| Crystal | Space group | Method | Remark | Result |
|---|---|---|---|---|
| CoAl2 | Fm-3m | MS-PBEl | - | density of states within about 0.4 eV of the Fermi level 0.589 states/eV per atom |
| ordered CdS0.2Se0.6Te0.2 | R3m | HSEsol | without LO-TO splitting | highest zone-center phonon 286 cm-1 |
| Ti3RhAl3Sn2 | P-62m | LDA | - | density of states within about 0.2 eV of the Fermi level 1.097 states/eV per atom |
| Ti5Mo | P4/mmm | r2SCAN-L | - | density of states within about 0.2 eV of the Fermi level 1.928 states/eV per atom |